orthorhombic MnCr2TeO8 (No. 65) by MACE-MPA-0 (machine-learned potential) (remark: not the ground state) => Voigt–Reuss–Hill shear modulus 87.71 GPa, Hill-averaged Young's modulus 227.8 GPa, Poisson's ratio (Hill) 0.299, longitudinal sound velocity vl (polycrystalline) 7.550 km/s, vt (polycrystal) 4.044 km/s, Debye temperature (elastic) 610.3 K
Na3CuHg2Ge2S8 (C2) by PET-MAD-S 1.6 (machine-learned potential) => Voigt–Reuss–Hill shear modulus 12.00 GPa, Hill-averaged Young's modulus 33.09 GPa, maximum phonon frequency at Γ (simulation cell) 391.3 cm^-1, mixing energy relative to Na2HgGeS4 and Cu2HgGeS4 in the I-42m structure 24.54 meV/atom, Poisson's ratio (Hill) 0.379, longitudinal sound velocity vl (polycrystalline) 3.875 km/s
monoclinic CsRbH2Br2Cl2 (No. 5) by PET-OMat-S (machine-learned potential) => Voigt–Reuss–Hill shear modulus 4.46 GPa, Hill-averaged Young's modulus 11.54 GPa, maximum phonon frequency at Γ (simulation cell) 1315 cm^-1, mixing energy relative to CsRbH2Cl4 and CsRbH2Br4 in the I422 structure -5.243 meV/atom, Poisson's ratio (Hill) 0.293, longitudinal sound velocity vl (polycrystalline) 2.311 km/s
trigonal FeCo8Ni3 (No. 162) by PET-OMat-S (machine-learned potential) => Voigt–Reuss–Hill shear modulus 92.54 GPa, Hill-averaged Young's modulus 232.0 GPa, elastic stiffness c11 292.1 GPa, elastic stiffness c12 112.8 GPa, elastic stiffness c13 68.01 GPa, elastic stiffness c33 329.7 GPa
hexagonal Sc2HfB6 (No. 191) by MACE-MPA-0 (machine-learned potential) => Voigt–Reuss–Hill shear modulus 193.0 GPa, Hill-averaged Young's modulus 449.5 GPa, elastic stiffness c11 496.5 GPa, elastic stiffness c12 67.45 GPa, elastic stiffness c13 112.6 GPa, elastic stiffness c33 431.7 GPa
InGa3AsSb3 (R3m) by PET-OMat-S (machine-learned potential) => Voigt–Reuss–Hill shear modulus 23.97 GPa, Hill-averaged Young's modulus 60.68 GPa, elastic stiffness c11 76.87 GPa, elastic stiffness c12 27.45 GPa, elastic stiffness c13 22.48 GPa, elastic stiffness c33 90.36 GPa
tetragonal VRu4Ge3 (No. 139) by PET-OMat-S (machine-learned potential) => Voigt–Reuss–Hill shear modulus 72.98 GPa, Hill-averaged Young's modulus 196.5 GPa, elastic stiffness c11 308.2 GPa, elastic stiffness c12 177.9 GPa, elastic stiffness c13 148.9 GPa, elastic stiffness c33 345.4 GPa
tetragonal TiTa2Ge2 (No. 127) by PET-MAD-S 1.6 (machine-learned potential) => Voigt–Reuss–Hill shear modulus 97.84 GPa, Hill-averaged Young's modulus 243.0 GPa, elastic stiffness c11 283.1 GPa, elastic stiffness c12 96.58 GPa, elastic stiffness c13 97.05 GPa, elastic stiffness c33 264.4 GPa
monoclinic BiSbSSeTe (No. 6) by PET-OMat-S+D3(BJ) (machine-learned potential) => Voigt–Reuss–Hill shear modulus 17.25 GPa, Hill-averaged Young's modulus 43.96 GPa, maximum phonon frequency at Γ (simulation cell) 237.6 cm^-1, mixing energy relative to Sb2SSeTe and Bi2SSeTe in the Pm structure 0.452 meV/atom, Poisson's ratio (Hill) 0.275
tetragonal Sr4CaCdPNBi2 (No. 99) by LDA => Voigt–Reuss–Hill shear modulus 28.36 GPa, Hill-averaged Young's modulus 70.40 GPa, maximum phonon frequency at Γ (simulation cell) 586.8 cm^-1, Poisson's ratio (Hill) 0.241, longitudinal sound velocity vl (polycrystalline) 3.837 km/s, vt (polycrystal) 2.241 km/s
Ba2TaNbO6 (Fm-3m) by SevenNet-l3i5 (machine-learned potential) => Voigt–Reuss–Hill shear modulus 75.99 GPa, Hill-averaged Young's modulus 198.1 GPa, elastic stiffness c11 309.2 GPa, elastic stiffness c12 97.57 GPa, elastic stiffness c44 60.73 GPa, Poisson's ratio (Hill) 0.304
Nb2VRu6Zn3 (Immm) by PET-OMAD-S (machine-learned potential) => Voigt–Reuss–Hill shear modulus 91.49 GPa, Hill-averaged Young's modulus 241.9 GPa, maximum phonon frequency at Γ (simulation cell) 252.9 cm^-1, mixing energy relative to NbRu2Zn and VRu2Zn in the Fm-3m structure 2.633 meV/atom, Poisson's ratio (Hill) 0.322, longitudinal sound velocity vl (polycrystalline) 5.788 km/s
orthorhombic MgZnCdSe2Te (No. 36) by MACE-MPA-0 (machine-learned potential) => Voigt–Reuss–Hill shear modulus 17.89 GPa, Hill-averaged Young's modulus 47.24 GPa, maximum phonon frequency at Γ (simulation cell) 277.4 cm^-1, mixing energy relative to MgZn2Se2Te and MgCd2Se2Te in the Cmc21 structure -9.120 meV/atom, Poisson's ratio (Hill) 0.320, longitudinal sound velocity vl (polycrystalline) 3.814 km/s
orthorhombic Ca2CuNiSi4 (No. 44) by PET-OMat-S (machine-learned potential) => Voigt–Reuss–Hill shear modulus 37.39 GPa, Hill-averaged Young's modulus 96.55 GPa, maximum phonon frequency at Γ (simulation cell) 360.8 cm^-1, mixing energy relative to CaNiSi2 and CaCuSi2 in the P63/mmc structure -9.973 meV/atom, Poisson's ratio (Hill) 0.291, longitudinal sound velocity vl (polycrystalline) 5.922 km/s
monoclinic Mg2GaAlIn2O8 (No. 8) by MACE-MPA-0 (machine-learned potential) => Voigt–Reuss–Hill shear modulus 70.04 GPa, Hill-averaged Young's modulus 181.6 GPa, maximum phonon frequency at Γ (simulation cell) 640.7 cm^-1, mixing energy relative to Mg2GaAl3O8 and Mg2GaIn3O8 in the R3m structure 40.18 meV/atom, Poisson's ratio (Hill) 0.296, longitudinal sound velocity vl (polycrystalline) 6.862 km/s
monoclinic Ga4B2N4AsP (No. 8) by SevenNet-0 (machine-learned potential) => Voigt–Reuss–Hill shear modulus 29.85 GPa, Hill-averaged Young's modulus 81.83 GPa, maximum phonon frequency at Γ (simulation cell) 839.6 cm^-1, mixing energy relative to Ga2BN2P and Ga2BN2As in the Imm2 structure 7.387 meV/atom, Poisson's ratio (Hill) 0.371, empirically estimated Vickers hardness 4.508 GPa
tetragonal HfZr3Ti4Pd4 (No. 107) by PET-OMat-S (machine-learned potential) => Voigt–Reuss–Hill shear modulus 46.44 GPa, Hill-averaged Young's modulus 124.1 GPa, maximum phonon frequency at Γ (simulation cell) 260.4 cm^-1, mixing energy relative to ZrTiPd and HfTiPd in the P4/mmm structure 0.535 meV/atom, Poisson's ratio (Hill) 0.336, longitudinal sound velocity vl (polycrystalline) 4.795 km/s
rhombohedral MgHgO2 (No. 166) by r2SCAN => Voigt–Reuss–Hill shear modulus 29.67 GPa, Hill-averaged Young's modulus 81.49 GPa, Poisson's ratio (Hill) 0.373
cubic RbK2P (No. 225) by PBEsol => Voigt–Reuss–Hill shear modulus 9.06 GPa, Hill-averaged Young's modulus 23.03 GPa, elastic stiffness c11 23.25 GPa, elastic stiffness c12 13.54 GPa, elastic stiffness c44 13.73 GPa
tetragonal NbAu4 (No. 87) by PBEsol => Voigt–Reuss–Hill shear modulus 32.15 GPa, Hill-averaged Young's modulus 91.31 GPa, elastic stiffness c11 224.5 GPa, elastic stiffness c12 177.1 GPa, elastic stiffness c13 172.9 GPa, elastic stiffness c33 218.4 GPa
Ta3W3SiGe2 (P-6) by PET-OMat-S (machine-learned potential) => Voigt–Reuss–Hill shear modulus 106.3 GPa, Hill-averaged Young's modulus 275.3 GPa, maximum phonon frequency at Γ (simulation cell) 388.3 cm^-1, mixing energy relative to TaWSi and TaWGe in the P-62m structure 16.04 meV/atom, Poisson's ratio (Hill) 0.295, longitudinal sound velocity vl (polycrystalline) 5.007 km/s
monoclinic In3Ga2As3PSb (No. 8) by SevenNet-l3i5+D3(BJ) (machine-learned potential) => Voigt–Reuss–Hill shear modulus 21.72 GPa, Hill-averaged Young's modulus 57.64 GPa, maximum phonon frequency at Γ (simulation cell) 330.5 cm^-1, mixing energy relative to In3Ga2P4Sb and In3Ga2As4Sb in the R3m structure 3.530 meV/atom, Poisson's ratio (Hill) 0.327, empirically estimated Vickers hardness 3.280 GPa
cubic PbSO (No. 198) by SevenNet-0 (machine-learned potential) => Voigt–Reuss–Hill shear modulus 6.05 GPa, Hill-averaged Young's modulus 17.60 GPa, maximum phonon frequency at Γ (simulation cell) 413.7 cm^-1, Poisson's ratio (Hill) 0.454, longitudinal sound velocity vl (polycrystalline) 3.069 km/s, vt (polycrystal) 0.891 km/s
orthorhombic Ba2Sr2O3 (No. 35) by MACE-MPA-0 (machine-learned potential) => Voigt–Reuss–Hill shear modulus 10.91 GPa, Hill-averaged Young's modulus 28.68 GPa, maximum phonon frequency at Γ (simulation cell) 333.8 cm^-1, mixing energy relative to Ba4O3 and Sr4O3 in the P-43m structure 2.570 meV/atom, Poisson's ratio (Hill) 0.314, longitudinal sound velocity vl (polycrystalline) 3.207 km/s
YFe4Sn6 (I-42m) by MACE-MPA-0 (machine-learned potential) => Voigt–Reuss–Hill shear modulus 41.12 GPa, Hill-averaged Young's modulus 105.8 GPa, elastic stiffness c11 157.1 GPa, elastic stiffness c12 42.48 GPa, elastic stiffness c13 54.32 GPa, elastic stiffness c33 127.8 GPa
cubic MgInBi (No. 216) by PBEsol => Voigt–Reuss–Hill shear modulus 13.57 GPa, Hill-averaged Young's modulus 36.54 GPa, elastic stiffness c11 69.63 GPa, elastic stiffness c12 24.84 GPa, elastic stiffness c44 9.58 GPa, Poisson's ratio (Hill) 0.347
Ta5W6Mo (Immm) by EAM (force field) => Voigt–Reuss–Hill shear modulus 110.3 GPa, Hill-averaged Young's modulus 288.5 GPa, Poisson's ratio (Hill) 0.308, longitudinal sound velocity vl (polycrystalline) 4.761 km/s, vt (polycrystal) 2.508 km/s, Debye temperature (elastic) 327.3 K
hexagonal Nb4GaC3 (No. 194) by PET-OMAD-S (machine-learned potential) => Voigt–Reuss–Hill shear modulus 118.1 GPa, Hill-averaged Young's modulus 296.4 GPa, elastic stiffness c11 349.0 GPa, elastic stiffness c12 115.9 GPa, elastic stiffness c13 143.0 GPa, elastic stiffness c33 311.8 GPa
monoclinic Ba4Mg4SiGe3 (No. 6) by MACE-MPA-0 (machine-learned potential) => Voigt–Reuss–Hill shear modulus 17.87 GPa, Hill-averaged Young's modulus 45.67 GPa, maximum phonon frequency at Γ (simulation cell) 236.5 cm^-1, mixing energy relative to BaMgSi and BaMgGe in the Pnma structure -0.895 meV/atom, Poisson's ratio (Hill) 0.278, longitudinal sound velocity vl (polycrystalline) 3.682 km/s
trigonal Cs3RbK2Sb2 (No. 156) by r2SCAN => Voigt–Reuss–Hill shear modulus 6.13 GPa, Hill-averaged Young's modulus 15.55 GPa, elastic stiffness c11 21.50 GPa, elastic stiffness c12 8.21 GPa, elastic stiffness c13 5.08 GPa
tetragonal IrCo2Ni2Al5 (No. 99) by PET-OMat-S (machine-learned potential) => Voigt–Reuss–Hill shear modulus 84.98 GPa, Hill-averaged Young's modulus 219.3 GPa, elastic stiffness c11 243.8 GPa, elastic stiffness c12 136.6 GPa, elastic stiffness c13 144.2 GPa, elastic stiffness c33 230.3 GPa
LiMgH3 (R-3) by PET-OMat-S+D3(BJ) (machine-learned potential) => Voigt–Reuss–Hill shear modulus 39.25 GPa, Hill-averaged Young's modulus 89.56 GPa, elastic stiffness c11 98.99 GPa, elastic stiffness c12 32.74 GPa, elastic stiffness c13 2.71 GPa, elastic stiffness c33 102.2 GPa